Computed values

Task: estimate the a fit to the RPA's screening (on r²SCAN's bands) result for LiPb3SiSe4Br3 (P63).
Answer: inverse screening length 1.15 Å⁻¹

Q: What does a fit to the RPA's screening (on r²SCAN's bands) give for Zn5Te4Se (P3m1)?
A: The inverse screening length is 1.18 Å⁻¹.